Simulation summary

Formula & Space group & System & Theory & Remark & Result \\
\hline
amorphous indium gallium zinc oxide with an atomic ratio of In:Ga:Zn = 3:2:1 & - & O atom (bonded to 2 Ga and 1 Zn at 1.82 to 1.99 Å), defect-free, quenched sample 8 & HSE06 on r2SCAN geometries & such values missed their lab check; a learned potential made the glass & ¹⁷O NMR quadrupolar coupling parameter C_Q 5.44 MHz \\
Ruddlesden-Popper-type Sr5Ti4O13 with 2 K and 2 Ta substituting for Sr and Ti, respectively, per 2 formula units & - & lowest arrangement found, stress-free, space group C2, the ideal Ruddlesden-Popper cell's axes a ≤ b & LDA & not checked against measurements; the cell is polar, so this may be a frozen ferroelectric's response; includes local shifts around the defects & ionic polarisation (point-charge model, formal valences) 3.0 μC cm⁻² \\
zinc-blende InP & F-43m & Ga migration by the interstitial mechanism, path: the lowest for long-range travel, charge +1 & PBEsol & the same calculation in r2SCAN missed its lab check & minimum eigenvalue of ΔPij = Pij(saddle) − ⟨Pij(ground state)⟩, averaged over orientations, P being the elastic dipole tensor (positive for expansion) -5.7 eV; ΔP2 (ΔP1 ≤ ΔP2 ≤ ΔP3), principal values of the saddle-point elastic dipole minus the orientation-averaged ground-state dipole, positive = expansive 4.2 eV; highest principal value of the activation elastic dipole tensor (saddle point minus orientation-averaged ground state, positive for expansion) 4.2 eV \\
amorphous HfO2 bearing 6.7 OH groups per square nanometer & - & O atom (in a molecule with no bond to the surface; bonded to H and S; donating an H bond to O) of intact adsorbed MeSO3H, coverage 0.84 per nm² & HSE06 ΔSCF on r2SCAN+rVV10 geometries & its lab check passed, but had no case like this; one small patch, and a learned potential made the glass; at best metastable, as a reacted form is lower & binding energy Eb of the oxygen 1s level with respect to the vacuum level of the surface without adsorbates (calibrated to one measured line) 537.71 eV; ΔEB(O 1s) relative to the substrate line 3.36 eV \\
amorphous Ga-Zn oxide (Ga:Zn = 2:1) & - & O atom (neighbours Ga at 1.83 Å (which has 4 O), Ga at 1.88 Å (4 O), Zn at 2.06 Å (4 O); 2.06 Å from the defect) at an O vacancy (charge +2; the missing O was bonded to 3 Ga; nearest metals Ga at 2.1 Å, Ga at 2.1 Å, Ga at 2.6 Å, Ga at 2.8 Å and Zn at 2.9 Å), 1 eV broadening, energy scale calibrated to ZnO's measured peak & r2SCAN with a full core hole & not checked against measurements; a learned potential made the glass & oxygen K-edge photoabsorption cross section at peak 1 of 2 1.15 Mb; peak absorption cross section at the oxygen K edge (2nd peak out of 2) 0.99 Mb \\
H out-diffusion at the Si/Ti-terminated Ti5Si3(0001) surface & - & 2.1 H atoms/nm², from its most stable site up to 2.15 Å deep to that on the surface & r2SCAN+rVV10 on rescaled rev-vdW-DF2 geometries & not checked against measurements; the slab may have a lower magnetic state & overall ΔE‡ (no ZPE correction) 0.01 eV \\
wurtzite ZnO(10-10) face after fluorination to 11.9 F atoms per nm² & - & B atom (in B2H6; bonded to 3 H, and to O of the surface) of reacted B2H6 (rearranged), coverage 0.75 per nm² & r2SCAN+rVV10 & the surface is metastable, as it has a lower form; other products may be lower & shortest B-H bond distance 1.20 Å; length of the longest boron–hydrogen bond 1.33 Å; bond length between adsorbate B and surface O 1.42 Å; height h above the top non-H atom of the adsorbate-free slab -0.4 Å \\
hydroxylated bixbyite Y2O3(111), with 3.1 bridging OH per nm² & - & surface Y atom (bonded to 5 O, and to O of the adsorbate; 1.3 Å below the adsorbate-free surface's top heavy atom) beside the adsorbed product of the step OH* + CF3COOH → O2CCF3* + H2O, coverage 0.52 per nm² & r2SCAN on r2SCAN+rVV10 geometries & the product may have lower forms & initial-state Bader charge of Y (no core hole) 2.22 e; q_Bader(Y) with the core hole (hole charge included) 2.54 e \\
SiH2Cl2 adsorbed on Si-terminated PtSi(011) (axes b < a < c) precovered with 3.8 CH3 per nm² & - & 1.58 nm² cell & rev-vdW-DF2 & - & Bader charge on the adsorbate (net) -0.06 e; ΔWF on adsorption 0.32 eV; highest unscaled harmonic adsorbate frequency ω_max 2218 cm⁻¹ \\
BaTiO3 (perovskite, 8 f.u. cell, 1 Zn in place of Ba) & - & stress-free, space group P4mm, pseudocubic axes a ≤ b ≤ c & PBEsol on r2SCAN+rVV10 geometries & this method missed its lab check & high-frequency dielectric constant along a 6.08; optical dielectric constant along the b axis 6.08; ε∞ (E ∥ c) 5.30 \\
bixbyite In2O3 & - & defect pair of N at the O position and Zn at the In position, charge +1, spin 1/2, on the In site with 6 O at a mean 2.19 Å, about C1 symmetry, nucleus: In with 5 O at 2.12 to 2.24 Å and 1 N at 2.29 Å, 2.29 Å from the atom with the most spin & HSE06 & - & N↑ − N↓ in the atom's Voronoi cell -0.002 electrons; s-orbital spin population in the atom's PAW sphere -0.004 electrons; PAW-sphere p spin population of the atom -0.002 electrons; d-orbital spin population in the atom's PAW sphere 0.002 electrons \\
Nb4N3 & I4/mmm & K on Nb's site, the lowest of the inequivalent sites & r2SCAN & not checked against measurements & defect formation energy of dissolved K, chemical potentials fixed by bulk K and bulk Nb 4.07 eV \\